[optB88-vdW] TaS2, sheet, bilayer, parallel stacking, S over S: density of states within about 0.2 eV of the Fermi energy = 0.802 states/eV per atom, bilayer binding energy = 0.353 J m-2